Q: What does ωB97X-D3(BJ) give for the gas-phase proton-transfer reaction SiH(CH3)3 + CH3SH → SiH(CH3)2(SCH3) + CH4?
A: The length of the new silicon–sulfur bond in the first reaction product is 2.13 Å, the Mayer bond order of the first product's new silicon–sulfur bond is 1.11, the charge on Si in the first product from Hirshfeld population analysis is 0.33 e, the r_H–C (new bond in product 2) is 1.10 Å and the Mayer bond order of the new H-C bond in the second product is 1.00.